DFT results

We ran VASP (PBE) on the TiC/HfO2/SiO2 heterostructure (t_HfO2 = 2.8 nm, t_SiO2 = 0.6 nm) whose cap, oxygen and contact planes respectively contain 2 Ta, 3 vacant site(s) and 4 vacant site(s) and found that its threshold gate voltage is 0.583 V, its base-10 logarithm of the gate leakage current density is -9.73 A/cm², its channel sheet carrier density is 1.44 10¹²/cm² and its effective work function φ_eff is 4.80 eV.

When orthorhombic PaC [Pmmm] is calculated with r2SCAN+rVV10, the formation energy is -0.21 eV/atom.

When four-coordinate F adjacent to Ga in Y2O3 (Δμ(O) = −3 eV) is calculated with VASP (PBEsol, Makov-Payne), the first-electron lattice relaxation energy E_rel is 1.35 eV, the optical ionization energy of the first trapped electron is 2.06 eV and the U (correlation energy) is -0.463 eV.

When ⅓ Br + ⅓ Cl + ⅓ F on Si(111) at +1% strain is calculated with VASP (PBE), the surface grafting energy is -0.691 eV per site, the E_vac − E_VBM is 5.76 eV and the surface electron affinity is 5.25 eV.

When monoclinic TlCu5Se3 [P21/m] is calculated with PBEsol, the formation energy is -0.14 eV/atom.

We ran r2SCAN+D4 on tetragonal CdClF [P4/nmm] and found that its mean atomic volume is 16.7 Å3/atom.

When orthorhombic KTh4Si5 [Cmcm] is calculated with PBE, the formation energy is -0.53 eV/atom.

When tetragonal TbFe2Si2 [I4/mmm] is calculated with r2SCAN, the mean atomic volume is 15.7 Å3/atom.

When the (102) face of tetragonal ScAlAs2 [I-42d] is calculated with r2SCAN+rVV10, the ionization energy (IE) calculated with a semilocal XC functional is 5.51 eV and the electron affinity Eea calculated with a semilocal XC functional is 3.99 eV.

When Pt/Pd/Ir(111) is calculated with our DFT code (PBE), the center of the d band is -2.36 eV, the min. ΔEex with the 2nd layer is 0.02 eV, the height of OH above the scaling line is 0.28 eV and the ORR overpotential η_ORR is 0.556 V.

When orthorhombic MgZn2N2 [Pmna] is calculated with r2SCAN, the calculated direct gap Eg^dir is 0.41 eV.

When orthorhombic GaAlO3 [Pna21] is calculated with r2SCAN, the ρ_calc is 5.06 g/cc, the E_hull (compound itself excluded from the hull) is 11 meV per atom and the atomization energy per atom is 5.68 eV/atom.

When the (111) face of tetragonal NaPt3P [P4/nmm] is calculated with r2SCAN, the surface energy σ is 1.27 J/m².

We ran r2SCAN on the (100) surface of CaAuBi [F-43m] and found that its workfunction is 3.62 eV.

When rhombohedral Au3RhCl6 [R-3] is calculated with r2SCAN, the formation energy is -0.55 eV/atom.

We ran RPBE on the (100) surface of LaCoGe3 [I4mm] and found that its Ead of H using RPBE is -0.26 eV.